Simulation summary

Crystal  Space group  Method  Remark  Result
TaInY₂O₇  Ama2  MACE-MPA-0 (machine-learned potential)  -  Hill shear modulus 50.49 GPa; aggregate Young's modulus Y (VRH) 134.2 GPa; polycrystalline Poisson's ratio ν (Hill average) 0.329; longitudinal wave velocity of the polycrystalline aggregate 5.485 km s⁻¹; S-wave velocity of the polycrystalline material 2.767 km s⁻¹; elastic-constant Debye temperature T_D 388.8 K
Sr6Si2N  Fm-3m  PET-OMAD-S (machine-learned potential)  -  Hill shear modulus 27.29 GPa; aggregate Young's modulus Y (VRH) 63.24 GPa; C11 64.89 GPa; C12 13.89 GPa; C44 28.55 GPa; polycrystalline Poisson's ratio ν (Hill average) 0.159
GaCo₂Ge  Fm3̄m  MACE-MPA-0 (machine-learned potential)  -  Hill shear modulus 51.25 GPa; aggregate Young's modulus Y (VRH) 140.9 GPa; C11 229.3 GPa; C12 165.4 GPa; C44 70.32 GPa; polycrystalline Poisson's ratio ν (Hill average) 0.374
Hf₄SiGe₃  Pm  PET-OMat-S (machine-learned potential)  -  Hill shear modulus 64.09 GPa; aggregate Young's modulus Y (VRH) 164.9 GPa; maximum phonon frequency at Γ (simulation cell) 337.8 cm^-1; E_mix (ref. HfSi and HfGe, both Pnma) 7.074 meV atom⁻¹; polycrystalline Poisson's ratio ν (Hill average) 0.287; longitudinal wave velocity of the polycrystalline aggregate 4.424 km s⁻¹
NaAsS₂  C2/c  PET-OMat-S (machine-learned potential)  -  Hill shear modulus 12.07 GPa; aggregate Young's modulus Y (VRH) 30.56 GPa; polycrystalline Poisson's ratio ν (Hill average) 0.266; longitudinal wave velocity of the polycrystalline aggregate 3.632 km s⁻¹; S-wave velocity of the polycrystalline material 2.050 km s⁻¹; elastic-constant Debye temperature T_D 237.3 K
PdPtFe₂  Cmmm  EAM (force field)  -  Hill shear modulus 58.09 GPa; aggregate Young's modulus Y (VRH) 158.4 GPa; polycrystalline Poisson's ratio ν (Hill average) 0.364; longitudinal wave velocity of the polycrystalline aggregate 4.530 km s⁻¹; S-wave velocity of the polycrystalline material 2.097 km s⁻¹; elastic-constant Debye temperature T_D 299.2 K
MgTi2C  R-3m  PET-OMAD-S (machine-learned potential)  -  Hill shear modulus 59.56 GPa; aggregate Young's modulus Y (VRH) 146.8 GPa; C11 244.2 GPa; C12 44.19 GPa; C13 28.70 GPa; C33 153.5 GPa
Hg₅STe₄  Imm2  PET-OMAD-S (machine-learned potential)  -  Hill shear modulus 12.58 GPa; aggregate Young's modulus Y (VRH) 34.31 GPa; polycrystalline Poisson's ratio ν (Hill average) 0.364; longitudinal wave velocity of the polycrystalline aggregate 2.730 km s⁻¹; S-wave velocity of the polycrystalline material 1.263 km s⁻¹; elastic-constant Debye temperature T_D 132.7 K
SnZrBa₂O₆  P4/mmm  DFT-PBEsol  -  Hill shear modulus 96.89 GPa; aggregate Young's modulus Y (VRH) 241.3 GPa; C11 301.7 GPa; C12 83.06 GPa; C13 85.77 GPa
GaIn₅Sb₆  P4̄m2  DFT-PBEsol  -  Hill shear modulus 20.33 GPa; aggregate Young's modulus Y (VRH) 52.83 GPa; C11 74.31 GPa; C12 22.73 GPa; C13 34.80 GPa; C33 61.13 GPa
La3Zn2Ge  P4/mmm  SevenNet-l3i5 (machine-learned potential)  -  Hill shear modulus 16.20 GPa; aggregate Young's modulus Y (VRH) 43.88 GPa; C11 60.56 GPa; C12 45.16 GPa; C13 45.06 GPa; C33 58.82 GPa
Pt2Cu2InSn  I4mm  MACE-MPA-0 (machine-learned potential)  -  Hill shear modulus 38.85 GPa; aggregate Young's modulus Y (VRH) 105.1 GPa; C11 149.1 GPa; C12 98.37 GPa; C13 100.7 GPa; C33 175.8 GPa
GaTlMg₆N  F4̄3m  PET-OMat-S (machine-learned potential)  -  Hill shear modulus 26.73 GPa; aggregate Young's modulus Y (VRH) 67.94 GPa; maximum phonon frequency at Γ (simulation cell) 438.9 cm^-1; E_mix (ref. Mg₆Tl₂N and Mg₆Ga₂N, both Fm3̄m) 6.932 meV atom⁻¹; polycrystalline Poisson's ratio ν (Hill average) 0.271; longitudinal wave velocity of the polycrystalline aggregate 4.483 km s⁻¹
Ca3Sc4O9  R3  rigid-ion Morse (force field)  -  Hill shear modulus 59.19 GPa; aggregate Young's modulus Y (VRH) 156.8 GPa; C11 245.2 GPa; C12 110.2 GPa; C13 84.83 GPa; C33 294.4 GPa
Ag₂K₂SeTe  P6̄m2  DFT-PBEsol  -  Hill shear modulus 15.82 GPa; aggregate Young's modulus Y (VRH) 40.21 GPa; C11 81.61 GPa; C12 42.57 GPa; C13 12.14 GPa; C33 25.35 GPa
AgIn3P2Se2  P-4m2  PET-OMAD-S (machine-learned potential)  -  Hill shear modulus 23.12 GPa; aggregate Young's modulus Y (VRH) 61.34 GPa; C11 96.97 GPa; C12 31.23 GPa; C13 49.05 GPa; C33 77.21 GPa
NbMo3  P42/mmc  PET-MAD-S 1.6 (machine-learned potential)  -  Hill shear modulus 73.84 GPa; aggregate Young's modulus Y (VRH) 196.9 GPa; C11 334.4 GPa; C12 111.4 GPa; C13 136.2 GPa; C33 339.3 GPa
InScTe₃  P2₁/m  PET-MAD-S 1.6+D3(BJ) (machine-learned potential)  -  Hill shear modulus 13.34 GPa; aggregate Young's modulus Y (VRH) 34.52 GPa; polycrystalline Poisson's ratio ν (Hill average) 0.293; longitudinal wave velocity of the polycrystalline aggregate 2.903 km s⁻¹; S-wave velocity of the polycrystalline material 1.570 km s⁻¹; elastic-constant Debye temperature T_D 162.2 K
Sc₂Y₂Ge₂N  I4/mmm  PET-OMat-S (machine-learned potential)  -  Hill shear modulus 55.81 GPa; aggregate Young's modulus Y (VRH) 138.3 GPa; C11 185.3 GPa; C12 45.47 GPa; C13 46.67 GPa; C33 148.6 GPa
CoNi₂Ru₂  Immm  PET-OMat-S (machine-learned potential)  -  Hill shear modulus 110.2 GPa; aggregate Young's modulus Y (VRH) 284.1 GPa; polycrystalline Poisson's ratio ν (Hill average) 0.289; longitudinal wave velocity of the polycrystalline aggregate 5.941 km s⁻¹; S-wave velocity of the polycrystalline material 3.238 km s⁻¹; elastic-constant Debye temperature T_D 470.3 K
Hf2TaW2N5  P3m1  MACE-MPA-0 (machine-learned potential)  -  Hill shear modulus 128.1 GPa; aggregate Young's modulus Y (VRH) 336.1 GPa; C11 485.1 GPa; C12 200.4 GPa; C13 178.1 GPa; C33 606.0 GPa
Cu₄PtMg  F4̄3m  EAM (force field)  -  Hill shear modulus 45.97 GPa; aggregate Young's modulus Y (VRH) 122.2 GPa; C11 164.8 GPa; C12 96.16 GPa; C44 55.91 GPa; polycrystalline Poisson's ratio ν (Hill average) 0.329
CaPbCdO2Cl2  Cm  DFT-PBEsol  -  Hill shear modulus 16.77 GPa; aggregate Young's modulus Y (VRH) 44.66 GPa; polycrystalline Poisson's ratio ν (Hill average) 0.332; longitudinal wave velocity of the polycrystalline aggregate 3.512 km s⁻¹; S-wave velocity of the polycrystalline material 1.762 km s⁻¹
HfNbTi2N4  I4/mmm  PET-OMAD-S (machine-learned potential)  -  Hill shear modulus 139.1 GPa; aggregate Young's modulus Y (VRH) 357.1 GPa; C11 580.1 GPa; C12 130.0 GPa; C13 114.5 GPa; C33 601.3 GPa
Hg₂MgTe₃  P3m1  DFT-PBEsol  -  Hill shear modulus 12.70 GPa; aggregate Young's modulus Y (VRH) 34.42 GPa; C11 61.88 GPa; C12 32.31 GPa; C13 26.67 GPa; C33 61.68 GPa
Ga₂Ag₃Ca  Cmmm  MACE-MPA-0 (machine-learned potential)  -  Hill shear modulus 26.85 GPa; aggregate Young's modulus Y (VRH) 70.10 GPa; polycrystalline Poisson's ratio ν (Hill average) 0.305; longitudinal wave velocity of the polycrystalline aggregate 3.734 km s⁻¹; S-wave velocity of the polycrystalline material 1.977 km s⁻¹; elastic-constant Debye temperature T_D 241.3 K
ZnHgCdSe₃  P3m1  DFT-PBEsol  -  Hill shear modulus 17.24 GPa; aggregate Young's modulus Y (VRH) 46.83 GPa; C11 79.56 GPa; C12 40.97 GPa; C13 39.68 GPa; C33 95.75 GPa
Pt₁₀WMn  C2/m  MACE-MPA-0 (machine-learned potential)  not the ground state  Hill shear modulus 82.90 GPa; aggregate Young's modulus Y (VRH) 224.2 GPa; maximum phonon frequency at Γ (simulation cell) 197.7 cm^-1; E_mix (ref. WPt₅ and MnPt₅, both Cmmm) -11.46 meV atom⁻¹; polycrystalline Poisson's ratio ν (Hill average) 0.352; longitudinal wave velocity of the polycrystalline aggregate 4.310 km s⁻¹
CoRhBaP₂  I4̄m2  PET-OMat-S (machine-learned potential)  -  Hill shear modulus 31.65 GPa; aggregate Young's modulus Y (VRH) 82.93 GPa; C11 128.8 GPa; C12 29.60 GPa; C13 62.45 GPa; C33 89.67 GPa
NaCl-type GaTe  -  PET-OMAD-S (machine-learned potential)  -  Hill shear modulus 21.48 GPa; aggregate Young's modulus Y (VRH) 57.15 GPa; C11 84.16 GPa; C12 42.08 GPa; C44 21.78 GPa; polycrystalline Poisson's ratio ν (Hill average) 0.330
Sn₄Ge₇Pb  P3m1  PET-OMat-S (machine-learned potential)  -  Hill shear modulus 24.78 GPa; aggregate Young's modulus Y (VRH) 62.43 GPa; C11 76.30 GPa; C12 28.46 GPa; C13 21.96 GPa; C33 93.04 GPa
PbSn₃Co₂  Fmm2  PET-OMat-S (machine-learned potential)  -  Hill shear modulus 44.70 GPa; aggregate Young's modulus Y (VRH) 114.1 GPa; maximum phonon frequency at Γ (simulation cell) 198.3 cm^-1; polycrystalline Poisson's ratio ν (Hill average) 0.277; longitudinal wave velocity of the polycrystalline aggregate 3.845 km s⁻¹; S-wave velocity of the polycrystalline material 2.137 km s⁻¹